Simulation summary

Within HSE06 (partly with r2SCAN force constants) + T-matrix, a La-on-C substitution in 3C-SiC [F-43m, #216] (charge state +3, La relaxed off-center) (remark: not checked against measurements; the defect's scattering is probably a little low; a weak resonance can come from the cell's size; from a small supercell, whose images affect the defect strongly) is found to have a frequency of resonant phonon scattering of 2.9 THz.